{"formula": "ordered In0.5Ga0.5Sb (0 1 0)", "sg": "Pmc2_1", "case": "7.7 Å slab", "xc": "rev-vdW-DF2", "electron affinity [eV]": 4.15}
{"formula": "Li2S (11-20)", "sg": "P6_3/mmc", "case": "9.7 Å slab", "xc": "HSE06@PBE", "electron affinity [eV]": 1.57}
{"formula": "PtSiS", "case": "(100)-oriented film, thickness ≈ 9 Å, O substituted for the outermost S", "xc": "MS-B86bl", "electron affinity [eV]": 4.74}
{"formula": "GaAlBAs3 (1 0 0)", "sg": "Imm2", "case": "3.8 Å slab", "xc": "r²SCAN+D3(BJ)", "electron affinity [eV]": 3.71}
{"formula": "KTlSe3 (1 1 0)", "sg": "Cmc2_1", "case": "18.0 Å slab", "xc": "PBEsol+D3", "electron affinity [eV]": 4.04}
{"formula": "AlSb (1 1 0)", "sg": "P4_2/mnm", "case": "13.3 Å slab", "xc": "SOGGA", "electron affinity [eV]": 4.23, "lab value": "AlSb (F-43m): electron affinity = 3.65 eV (single crystal, (110) face, photoelectric threshold minus gap)"}
{"formula": "AgCd2AlS4 (1 0 0)", "sg": "I-42m", "case": "8.6 Å slab", "xc": "DFT-PBEsol", "electron affinity [eV]": 4.82}
{"formula": "LiC2HO2 (1 1 0)", "sg": "P-1", "case": "8.9 Å slab", "xc": "HISS", "electron affinity [eV]": 3.03}
{"formula": "CsPbTlBr6 (11-20)", "sg": "P312", "case": "15.1 Å slab", "xc": "r²SCAN+rVV10", "electron affinity [eV]": 5.21}
{"formula": "ordered Mg0.5Cd0.25Zn0.25O (0 1 0)", "sg": "Cm", "case": "5.0 Å slab", "xc": "hybrid DFT (HSE06)", "electron affinity [eV]": 3.21}
{"formula": "InAlSe2", "sg": "C2/c", "case": "(001) surface, 22.1 Å film", "xc": "TASK", "electron affinity [eV]": 3.38}
{"formula": "BiSbTe3", "sg": "Pmn2_1", "case": "nanosheet, N = 2 layers", "xc": "DFT (LDA)", "electron affinity [eV]": 4.21}
{"formula": "BaRhO6I (11-20)", "sg": "P312", "case": "5.2 Å slab", "xc": "DFT (LDA)", "electron affinity [eV]": 4.88}
{"formula": "Ca2Ti3O8 (1 1 0)", "sg": "C2/m", "case": "5.2 Å slab", "xc": "DFT (r2SCAN)", "electron affinity [eV]": 3.57}
{"formula": "RbScO2 (1 1 0)", "sg": "I-42d", "case": "10.5 Å slab", "xc": "HISS", "electron affinity [eV]": 1.13}
{"formula": "half-Heusler TiRhSb (1 1 0)", "sg": "F-43m", "case": "10.7 Å slab", "xc": "hybrid DFT (HSE06)", "electron affinity [eV]": 3.89}
{"formula": "ordered Mg0.2Cd0.6Zn0.2Te (11-20)", "sg": "R3m", "case": "4.5 Å slab", "xc": "hybrid DFT (HSE06)", "electron affinity [eV]": 3.06}
{"formula": "MgLuAlO4 (11-20)", "sg": "R3m", "case": "5.0 Å slab", "xc": "DFT (r2SCAN)", "electron affinity [eV]": 1.81}
{"formula": "MgBi2O4", "sg": "C2/m", "case": "(010) surface, 6.7 Å film", "xc": "hybrid DFT (HSE06)", "electron affinity [eV]": 2.64}
{"formula": "Sc2Zr2O7", "sg": "C2/m", "case": "(110) surface, 10.6 Å film", "xc": "DFT-PBEsol", "electron affinity [eV]": 2.91}
{"formula": "RbCl3 (1 0 0)", "sg": "P-1", "case": "11.0 Å slab", "xc": "hybrid DFT (HSE06)", "electron affinity [eV]": 3.85}
{"formula": "In3As2Sb (1 1 0)", "sg": "Cmc2_1", "case": "4.3 Å slab", "xc": "DFT-PBEsol", "electron affinity [eV]": 3.53}
{"formula": "α-cristobalite GeO2 (1 0 1)", "case": "4.1 Å slab", "xc": "optB86b-vdW", "electron affinity [eV]": 4.76}
{"formula": "AcOBr (1 0 0)", "sg": "P4/nmm", "case": "10.7 Å slab", "xc": "r²SCAN+D3(BJ)-ATM", "electron affinity [eV]": 1.24}
{"formula": "ordered Cs0.8K0.2H (11-20)", "sg": "R-3m", "case": "4.3 Å slab", "xc": "hybrid DFT (HSE06)", "electron affinity [eV]": 0.64}
{"formula": "scheelite-type LiScF4 (0 0 1)", "case": "7.5 Å slab", "xc": "r²SCAN+rVV10", "electron affinity [eV]": 2.94}
{"formula": "K2CdSiTe4", "case": "(100)-oriented film, ca. 13 Å thick, in the ordered crystal's own setting", "xc": "DFT (r2SCAN)", "electron affinity [eV]": 3.90}
{"formula": "K2TlBr3 (0 1 0)", "sg": "Immm", "case": "13.1 Å slab", "xc": "DFT (r2SCAN)", "electron affinity [eV]": 1.41}
{"formula": "BaCuBiSe3 (0 1 0)", "sg": "P2_1/m", "case": "10.4 Å slab", "xc": "DFT-PBEsol", "electron affinity [eV]": 3.40}
{"formula": "Cs2SrZn2S4 (0 1 0)", "sg": "C2/m", "case": "8.1 Å slab", "xc": "DFT (r2SCAN)", "electron affinity [eV]": 2.10}
{"formula": "inverse perovskite Ba3GeO (0 0 1)", "sg": "Pnma", "case": "14.9 Å slab", "xc": "HISS", "electron affinity [eV]": 1.34}
{"formula": "Sn2InSbTe5", "sg": "Cmc2_1", "case": "nanosheet, N = 2 layers", "xc": "hybrid DFT (HSE06)", "electron affinity [eV]": 3.57}